Computed values

Calculations on an In dopant on a Zr site in m-ZrO₂ (growth conditions chosen to minimise the dopant's formation energy, chemical potentials of -2.98 eV (In) and -9.04 eV (Zr) referenced to the elements) with r2SCAN with HSE06 band edges (remark: not checked against measurements) yield a formation energy (charge +1, Fermi level at VBM) of 1.31 eV.
With B3LYP-D4/C-PCM, we obtain for the second intermediate in the aqueous cleavage of the Si-O bond of Si(OH)3-OSi(OH)3 (a cluster model of SiO2) by H3PO4 (1 further explicit water, etchant at 1 mol/L, associative path; at this point: adduct) an internuclear distance of the scissile Si–O bond to the leaving group of 1.923 angstrom.